Computed values

Compound; Space group; Method; Remark; Result
La2NiCuC; P4/mmm; r²SCAN; -; "number of 3d electrons per copper atom in filled states 9.7; EF-referenced center of mass of the occupied Cu 3d partial DOS -3.02 eV; number of 2p electrons per carbon atom in filled states 3.3; EF-referenced center of mass of the occupied C 2p partial DOS -3.23 eV"
La6Ir2Te3Se; C2/m; r2SCAN+rVV10; -; "number of 5d electrons per lanthanum atom in filled states 2.0; EF-referenced center of mass of the occupied La 5d partial DOS -2.88 eV; number of 4f electrons per lanthanum atom in filled states 0.2; EF-referenced center of mass of the occupied La 4f partial DOS -2.41 eV; number of 5d electrons per iridium atom in filled states 8.0; EF-referenced center of mass of the occupied Ir 5d partial DOS -2.71 eV"
C2H8Cl3MnN; P2_1/c; r²SCAN; -; mean atomic spin moment of manganese including its induced spin density 4.98 μ_B
Rb4RhSbCl12; P4/mmm; r2SCAN+rVV10; -; "electron effective mass for density of states calculations 1.0 mₑ; effective density of states in the conduction band at 300 K 2.5e+19 cm^-3; energy separation to the next conduction band 2.02 eV; hole mass 3.2 mₑ; hole DOS mass mdh 4.3 mₑ; valence band effective density of states Nv at 300 K 2.2e+20 cm^-3"
Cu8Zn2Ga; C2/m; r²SCAN; metallic, and in good metals electrons carry most of the heat; "ratio of bulk to shear moduli (K/G) 3.28; longitudinal sound velocity vL 4.82 km/s; shear sound velocity 2.25 km/s; average sound velocity 2.53 km/s; Debye temperature 328 K; minimum phonon thermal conductivity 0.99 W/m·K"
Y5TeSe5; C2/m; r2SCAN+rVV10; -; "EFG tensor eigenvalue Vzz for Te 1.96 ×10²¹ V/m²; EFG asymmetry parameter η at the Te site 0.98"
Zn3Ni2Mn4O12; C2/c; r2SCAN+U; -; net magnetization 0.5 μB per atom
MnCoB2; Pmc2_1; r²SCAN; -; ΔHf -0.3 eV atom⁻¹